Calculated properties

compound, symmetry, theory, calculated Eg [eV]
O7TaY3, Cmcm, HSE, 5.16